DD-PBE0 on HSE06 geometries run on 4H-SiC, Si-on-C antisite defect complexed with a Mg-on-Si substitution, 4H polytype, charge +3, spin 1/2, on the quasi-cubic site of C and the quasi-cubic site of Si, about Cs symmetry, nucleus: C with 4 Si at 1.83 to 1.89 Å, 1.83 Å from the atom with the most spin, mean of 2 alike finished: carbon-13 contact hyperfine coupling = 12.5 MHz, ¹³C anisotropic hyperfine parameter b (A∥ = a + 2b) = 4.76 MHz, ∫(ρ↑ − ρ↓) dV over the atom's Voronoi cell = 0.046 electrons
PBEsol on HSE06 geometries run on cubic diamond (C), H interstitial defect complexed with substitutional S, charge 0, spin 1/2, about Cs symmetry, nucleus: C with 4 C at 1.54 to 1.57 Å, 2.8 Å from the atom with the most spin finished: carbon-13 contact hyperfine coupling = 21.2 MHz, ¹³C anisotropic hyperfine parameter b (A∥ = a + 2b) = 0.48 MHz, ∫(ρ↑ − ρ↓) dV over the atom's Voronoi cell = 0.011 electrons